{"formula": "Na atom dissolved interstitially in amorphous Ti35Al15N50", "case": "largest interstitial voids as initial sites, relaxed, arithmetic mean over sites", "xc": "r2SCAN meta-GGA", "remark": "a learned potential made the glass", "electrons lost by Na at its resting site (Bader analysis) [e]": 0.81, "Bader volume of Na at its equilibrium site [Å3]": 7.2, "magnetic moment of Na at rest [Bohr magnetons]": 0, "shortest Na–X distance (X = any atom), relaxed geometry [Å]": 2.26}
{"formula": "substitutional Na on the Zr site in amorphous Ru50Zr50", "case": "arithmetic mean over sites", "xc": "r2SCAN meta-GGA", "remark": "a learned potential made the glass", "Bader charge on the Na atom [e]": 0.74, "volume of the Bader basin of Na [Å3]": 7.7, "magnetic moment per Na atom [Bohr magnetons]": 0, "shortest interatomic distance from Na [Å]": 2.73}
{"formula": "hafnium carbide", "sg": "Fm-3m", "case": "interstitial Na atom (Na(i))", "xc": "r2SCAN meta-GGA", "Bader charge on Na [e]": 0.69, "μ(Na) [Bohr magnetons]": 0, "relaxation volume [Å3]": 16.6, "nearest Na–C separation [Å]": 2.13, "nearest Na–Hf separation [Å]": 2.28}